Simulation summary

- bilayer of boron phosphide on WSSe (Se-W-S from the bottom) in AbA Ca stacking, stacking order: bottom → top, anions: uppercase, in-plane lattices: strained to match: HSE06 on r2SCAN+rVV10 geometries (remark: not checked against measurements) VBM at K relative to the vacuum level above -5.493 eV, contribution of layer 1 from the bottom to the valence band maximum 6 %, contribution of layer 2 from the bottom to the valence band maximum 94 %, CB edge position (K point) vs. top vacuum level -4.099 eV, CBM weight on layer 1 from the bottom 4 %, CBM weight on layer 2 from the bottom 96 %
- polar Pca2₁ phase of HfO2 with 3.12 cat.% Sc and 3.12 cat.% V, at zero stress, single quasirandom Hf30ScVO64 supercell without domain walls, tensor axes: 1 long axis, 3 along P (P = 0 in fluorite): HSE06 (remark: not checked against measurements) e33 piezoelectric coefficient -1.49 C m⁻², e31 piezoelectric coefficient -2.57 C m⁻², e32 piezoelectric coefficient -1.61 C m⁻², e15 piezoelectric coefficient -0.57 C m⁻², e24 piezoelectric coefficient 0.50 C m⁻²
- molybdenum monophosphide (space group P-6m2, #187), In diffusing by the vacancy mechanism, substitutional on the Mo site, paired with V_Mo: optB86b-vdW on r2SCAN geometries (remark: not checked against measurements; a structure wasn't relaxed in its final electronic state; a saddle isn't fully relaxed; activation energies built on it missed their lab check) activation energy for migration within the (001) plane 3.94 eV, E_m (3D), upper bound 4.60 eV, peak energy of the highest impurity–vacancy exchange step, measured from the most strongly bound impurity–vacancy pair 0.56 eV
- Langmuir–Hinshelwood step Co(acac)3* + O* → Co(acac)2* + CH3C(O)2CHC(CH3)O* over Co(0001), acac: acetylacetonate: r2SCAN+rVV10//rev-vdW-DF2 (remark: the same calculation in rev-vdW-DF2 missed its lab check; its magnetic state may differ from rev-vdW-DF2's; the barrier may be far too high, as the path may not begin at the reactant's lowest pose; DFT didn't follow the whole path) reaction barrier referenced to the separately adsorbed reactants 1.87 eV
- oxygen vacancy near the a-SiO2/a-InGaZnO4 interface, 0.7 Å deep in a-InGaZnO4, measured from interface 2: TASK (remark: one site in one model; one charge is only metastable; the glass itself may hold the carrier; includes a wider rearrangement of the stack; the same calculation in HSE06 missed its lab check) (0/-2) charge transition level above the a-InGaZnO4 VBM 3.32 eV, (-1/-2) charge transition level above the a-InGaZnO4 VBM 3.44 eV
- a free-standing (001) film of 6 cation layers cut from polar orthorhombic (Pca21) ZrO2, polar axis c, 1×2 cell, with 2 × (OH⁻ added on the positive face and H⁺ added on the negative face), doped with 1 Ca for Zr and 1 O vacancy per 53 Å² cell, dopants in the outermost cation layer at the polarization's negative face: LDA on r2SCAN+rVV10 geometries (remark: not checked against measurements; includes a lasting rearrangement of the host) incorporation energy per Ca dopant from rocksalt CaO, with monoclinic ZrO2 as by-product -0.908 eV per Ca
- amorphous phase of In-Ga-Zn-O with 1:3:6 cation stoichiometry, O atom (bonded to 1 In and 3 Zn; 3.40 Å from the defect) at an O vacancy (charge 0; the missing O was bonded to 4 Zn; nearest metals Zn at 1.6 Å, Zn at 1.8 Å, Zn at 1.9 Å, Zn at 2.6 Å and Ga at 3.5 Å): r²SCAN (remark: such values missed their lab check; a learned potential made the glass) C_Q (e²qQ/h) of ¹⁷O 1.71 MHz, electric field gradient asymmetry parameter 0.39
- Ga-Zn-O in the amorphous phase (Ga:Zn at. ratio 1:1), O atom (bonded to 2 Ga and 1 Zn; 3.16 Å from the defect) at an O vacancy with one H 2.5 Å away (charge -1; as H on metal; the missing O was bonded to 1 Ga and 2 Zn; the metals nearest to the vacant site are Ga at 1.6 Å, Zn at 1.7 Å, Zn at 2.2 Å, Ga at 2.9 Å and Ga at 3.3 Å): HSE06 on r2SCAN geometries (remark: such values missed their lab check; a learned potential made the glass; metals trap two of the electrons) C_Q (e²qQ/h) of ¹⁷O 5.01 MHz
- bare rutile TiO2(110), ordered monolayer of the sulfonic acid C10H5F17O3S (R-SO3H → RSO3* + H*, R = 1H,1H,2H,2H-perfluorodecyl, H* on a surface anion), 2.09 molecules per nm², 2 per cell: rev-vdW-DF2 (remark: this kind of calculation missed its lab check; sensitive to the slab's thickness; such tilts were far too large) average inclination of the tails to the substrate normal 60 degrees
- AlAs (001) (clean, c(4x4) beta reconstruction), neutral Zn atom on Al's site, lateral cell area of 1.28 nm²: r2SCAN+rVV10 (remark: this method missed its lab check; a carrier lies partly on the slab's underside; may include the trapping of the dopant's carrier) E_seg (atomic layer 9 → 3, negative = favorable) -0.47 eV, segregation energy from the ninth to the fifth atomic layer (negative if favorable) -0.12 eV, segregation energy from the ninth to the seventh atomic layer (negative if favourable) 0.00 eV
- amorphous Ga-Zn oxide (Ga:Zn = 2:1), Zn atom (bonded to 4 O; 3.76 Å from the defect) at an O vacancy holding one H (charge +1; as H on metal; the missing O was bonded to 2 Ga and 1 Zn; nearest metals Ga at 1.9 Å, Zn at 2.0 Å, Ga at 2.5 Å, Ga at 2.5 Å and Zn at 3.5 Å): HSE06 on r2SCAN geometries (remark: such values missed their lab check; a learned potential made the glass; includes a lasting rearrangement of the glass) ⁶⁷Zn C_Q 23.2 MHz
- the gas-phase protolysis WHCp2F + HF → WCp2F2 + H2: PW6B95-D3(BJ)//ωB97X-D3(BJ) (remark: the same calculation in ωB97M-V missed its lab check on transition metals' reaction enthalpies) molar reaction enthalpy Δ_rH at T = 298 K -34.0 kJ/mol
- first TS on the Sn–O cleavage pathway for F⁻ attack on the SnO2 model cluster SnF3-OSn(OH)3 in aqueous solution, 3 further explicit waters, etchant at 1 mol/L, a path on which the metal first binds the new group; at this point: Sn-F forms and H transfer: ωB97M-V/SMD//B3LYP-D4 WBI(Sn–O_leaving) 0.54, intrinsic atomic orbital (IAO) charge on the Sn center 2.11 e, charge of the departing O atom in the intrinsic atomic orbital basis -0.84 e, Wiberg bond order (WBO) of the forming tin–fluorine bond 0.04
- O_C + H near the 4H-SiC/SiO2 interface (polar faces), 4.2 Å into the 4H-SiC from its (0001) silicon-face interface with SiO2 (interface 1): HSE06 (remark: one site in one model; this method missed its lab check) position of the +3/+1 charge transition level relative to the valence-band maximum of 4H-SiC 0.16 eV, position of the +1/0 charge transition level relative to the valence-band maximum of 4H-SiC 2.81 eV, position of the 0/-1 charge transition level relative to the valence-band maximum of 4H-SiC 2.93 eV
- In-Ga-O in the amorphous phase (In:Ga at. ratio 3:1), In atom (bonded to 6 O; 3.09 Å from the defect) at interstitial H (charge +1; as a hydroxyl; nearest metals Ga at 2.4 Å, In at 2.6 Å, In at 2.7 Å, In at 2.9 Å and In at 3.1 Å): HSE06 on r2SCAN geometries (remark: such values missed their lab check, which had only other elements; a learned potential made the glass) ¹¹⁵In C_Q -172 MHz
- hybrid organosilica glass (SiCOH) with CH2 substituted for one in four bridging oxygens (simulation cell Si32C16O48H32), reaction Si-O + CH3OH → Si-OCH3 + H-O of one molecule with one Si-O bond, one typical bond, r = 1.62 Å, θ(Si–O–Si) = 133°, nearest neighbors of attacked Si: 3 O and 1 C, of leaving O: 2 Si: r2SCAN+rVV10 (remark: the glass is a bond-switching model; the highest of 2 saddles) ZPE correction to the TS energy (relative to the gas-phase molecule and the empty glass) 0.01 eV
- monoclinic zirconium(IV) oxide (space group P21/c, #14), Zr self-interstitial, net spin moment: 0 μB for charge +2, 1 μB for charge +1: HISS (remark: a lower electronic state was found; such values missed their lab check) emission linewidth at 0 K for electron capture by the +2 charge state 0.47 eV
- Ru (space group Fm-3m), in shear on (111) along [-1-12], other stresses relaxed: PBEsol (remark: not checked against measurements; in r2SCAN an instability sets in before the peak) engineering shear strain γ at the ideal shear strength 24.5 %
- non-polar orthorhombic (Pbcn) HfO2 with La on 3.12% of the cation sites and P on 3.12% of the cation sites, stress-free, one quasi-random Hf30LaPO64 cell: PBEsol (remark: not checked against measurements) energy difference from the polar Pca2_1 phase, E − E(Pca2_1) 57.9 meV per formula unit
- protolysis reaction InF3(g) + HN(CH3)2(g) → In(N(CH3)2)F2(g) + HF(g): collision-limit rate theory on PW6B95-D3(BJ)//ωB97X-D3(BJ) (remark: the same calculation in ωB97M-V missed its lab check on rates; no saddle was found, and the real rate may be far lower; the pair may be trapped as a complex) upper bound on log10 k_HPL at 100 °C (k in cm³/molecule/s) -14.1, upper bound on log10 k_HPL at 200 °C (k in cm³/molecule/s) -13.3, upper bound on log10 k_HPL at 300 °C (k in cm³/molecule/s) -12.7, upper bound on log10 k_HPL at 400 °C (k in cm³/molecule/s) -12.3
- isolated O2 molecule on free-standing graphene with a di-vacancy rimmed by 4 substitutional O atoms: transition-state theory on rev-vdW-DF2 on r2SCAN+rVV10 geometries (remark: not checked against measurements; rough, by a factor of ten or more; no tunnelling) log10 of the through-sheet barrier-crossing rate (s⁻¹ per pore, from the gas phase at 1 bar, 25 °C) -60.3, log10 of the through-sheet barrier-crossing rate (s⁻¹ per pore, from the gas phase at 1 bar, 400 °C) -24.4
- H diffusion along the coincidence interface of Mo(110) with Si-terminated 3C-SiC(111), 6:5 coincidence cell, rotation angle 19.5°, SiC strained by 2.3% and 0.2%: r²SCAN (remark: this method missed its lab check; an idealized interface) energy of the segregated solute minus that at its most stable site in bulk Mo -0.75 eV
- gaseous InMe2(NC4H8), name: dimethyl(pyrrolidino)indium: G0W0@ωB97X-D3(BJ)//ωB97X-D3(BJ) (remark: not checked against measurements) binding energy of the occupied level numbered 20 from the HOMO, degenerate sets counted once 27.3 eV
- β-Si3N4(0001) with 6.0 NH2 and 6.0 NH per nm², band of the scissor of NH2 bonded to Si (3 modes per cell) at the reacting site before the step N-H* + Ru(EtCp)(dmpd) → N-Ru(EtCp)* + Hdmpd (dmpd = 2,4-dimethylpentadienyl), 1.5 nm² cell: r2SCAN+rVV10 (remark: such values missed their lab check in r2SCAN+rVV10) lowest harmonic frequency in the band 1525 cm⁻¹, harmonic wavenumber of the highest mode in the band 1533 cm⁻¹, harmonic wavenumber ν̃ probed by a surface-normal electric field 1533 cm⁻¹, harmonic wavenumber for an electric field parallel to the surface 1526 cm⁻¹